DFT results

[DFT-r2SCAN] (1 0 1)-oriented AgLi5Sb2 surface (P-4m2) (remark: may be polar): surface formation energy = 0.6 J/m^2
[DFT-r2SCAN] (1 0 1)-oriented Co4Pt surface (I4/m): surface formation energy = 2.2 J/m^2
[DFT-r2SCAN] (10-11)-oriented NaSbSe2 surface (R-3m): surface formation energy = 0.2 J/m^2
[DFT-r2SCAN] (11-20)-oriented BaCa2NSb surface (P63/mmc): surface formation energy = 0.9 J/m^2
[DFT-PBEsol] (0001)-oriented N13Si4Ti7 surface (R-3m): surface formation energy = 0.0 J/m^2
[DFT-r2SCAN] (0 1 0)-oriented M-type O4TaY surface: surface formation energy = 0.8 J/m^2
[r²SCAN+rVV10] Cs2Te2S (Pnma), (011) surface: surface formation energy = 0.2 J/m^2
[r²SCAN+rVV10] ScZrTi (P-6m2), (10-11) surface: surface formation energy = 1.7 J/m^2
[DFT-r2SCAN] (0 0 1)-oriented Al3Ga5O16Zn4 surface (Pmma) (remark: may be polar): surface formation energy = 2.0 J/m^2
[r²SCAN+rVV10] (1 1 0)-oriented AsIZn2 surface (Pna21): surface formation energy = 0.4 J/m^2
[DFT-r2SCAN] TaMo3O8 (P1), (011) surface: surface formation energy = 1.2 J/m^2
[DFT-PBEsol] (0 1 0)-oriented C2Ca2Re surface (Pnma): surface formation energy = 1.1 J/m^2
[DFT-r2SCAN] (0 0 1)-oriented Al3CrN32Zr24 surface (I4/mmm): surface formation energy = 1.4 J/m^2
[DFT-r2SCAN] MgAl2SiO6 (R3), (2-1-16) surface: surface formation energy = 1.9 J/m^2
[DFT-r2SCAN] BeGa2SnAs4 (I-42m), (211) surface: surface formation energy = 0.8 J/m^2
[DFT-r2SCAN] (11-20)-oriented CaH12IrReY2 surface (R3m): surface formation energy = 0.9 J/m^2
[DFT-r2SCAN] (01-12)-oriented CV2 surface (P-3m1): surface formation energy = 2.9 J/m^2
[DFT-r2SCAN] (1 1 3)-oriented CaIn4Pb5 surface (P4/mmm): surface formation energy = 0.4 J/m^2
[DFT-r2SCAN] (01-12)-oriented CaN3O3Ta2Y surface (R3): surface formation energy = 1.6 J/m^2
[r²SCAN+rVV10] (2 1 1)-oriented Cl12Cs3In5 surface (Im-3m) (remark: perhaps lowered by a distortion): surface formation energy = 0.2 J/m^2
[DFT-r2SCAN] (0 0 1)-oriented S2Sc3Si surface (Immm): surface formation energy = 0.8 J/m^2
[DFT-r2SCAN] (0 1 1)-oriented Ge3IPSn2 surface (Fdd2) (remark: may be polar): surface formation energy = 0.3 J/m^2
[r²SCAN+rVV10] (3 3 -1)-oriented Cd3SSe2 surface (Cc): surface formation energy = 0.5 J/m^2
[DFT-r2SCAN] (1 1 0)-oriented Ba4BiNSe surface (I4mm): surface formation energy = 0.4 J/m^2